double perovskite Ca₂InNbO₆, (001) face, top layer 2 O, then InNb, from the bulk band edges | r2SCAN meta-GGA | electron affinity 2.60 eV
CaNb(PO₄)₂ in C2/m, No. 12, (111̄) face, top layer half a layer of CaO₂, then O, from the bulk band edges | r2SCAN meta-GGA | electron affinity 4.42 eV
spinel zinc aluminum selenide, (111) face, top layer half a layer of Al, then Se, from the bulk band edges | r2SCAN meta-GGA | electron affinity 4.72 eV
Li₂MgBr₄ in Cmmm, No. 65, (110) face, top layer half a layer of Li, then 2 Br, from the bulk band edges | HSE06 hybrid DFT | electron affinity 1.09 eV
Sr2CrTaO6 in Fm-3m, (100) surface, ending in CrTaO4 over Sr2O2, from the bulk band edges | HSE06 hybrid DFT | electron affinity 2.14 eV
Ag₂HgSiS₄ in I4̄2m, No. 121, (101) face, top layer half a layer of Hg, then S, from the bulk band edges | r2SCAN meta-GGA | electron affinity 4.71 eV
La₁₁Y₅O₂₄ in C2, No. 5, (110) face, top layer LaO₂, then La₃O₄, from the bulk band edges | r2SCAN meta-GGA | electron affinity 0.59 eV
MgCdGe2P4 in I-4, (001) surface, ending in half a plane of CdGe over 2 P, from the bulk band edges | HSE06 hybrid DFT | electron affinity 2.90 eV